Simulation summary

Q: What does r²SCAN give for Zr₅BN₄ (space group I4/m) (remark: +1.27 eV on another face)?
A: The E_ads(H) − E_ads(OH) (r²SCAN) is 1.06 eV.